DFT results

At the hybrid DFT (HSE06) level, Sc2CuIn3 intermetallic (#156) shows a volume per atom of 21 Å³/atom.

At the hybrid DFT (HSE06) level, NdAuIn3 intermetallic (#107) shows a calculated bandgap of 0.0 eV.

At the DFT (PBEsol) level, wolframite-type ScTaO4 (#13) (-2.4% [010] uniaxial strain) shows a volume per atom of 11 Å³/atom.

According to MACE-MPA-0 (machine-learned potential), LiIrPb2O6 (lithium iridium lead oxide) (#146) (remark: doubtful: it relaxed to a cell whose proportions differ from the given one's by over 8%) has a single-crystal elastic constant C44 of 22.94 GPa, a VRH Poisson's ratio of 0.252, a longitudinal sound velocity v_l (polycrystalline) of 3.098 km s⁻¹, a transverse wave speed c_T in a polycrystalline solid of 1.785 km s⁻¹ and an elastic-constant Debye temperature T_D of 242.5 K.

According to DFT (r2SCAN), NbPt3 (Pm-3m) (+1.5% uniaxial strain along [001]) has an average DOS within approximately ±0.2 eV of the Fermi level of 1.289 states/eV per atom, an average Fermi velocity of 2.598 10⁵ m/s, an E_strained − E_unstrained of 2.038 meV per atom and a tension-positive uniaxial stress of 2.939 GPa.

According to WC, SrNbF6 (strontium niobium fluoride) (#225) has a calculated bandgap of 0.0 eV.

At the BEEF-vdW level, CaSn2Te3 (calcium tin telluride) (#164) shows a single-crystal elastic constant C13 of 26.25 GPa, a single-crystal elastic constant C33 of 57.13 GPa, a single-crystal elastic constant C44 of 32.61 GPa, a VRH Poisson's ratio of 0.240, a longitudinal sound velocity v_l (polycrystalline) of 3.529 km s⁻¹ and a transverse wave speed c_T in a polycrystalline solid of 2.064 km s⁻¹.

According to MACE-MPA-0 (machine-learned potential), KLu2NbO6 (potassium lutetium niobium oxide) (#14) has a minimum optical phonon frequency ω_min at the Γ point (imaginary modes negative) of -40.27 cm⁻¹.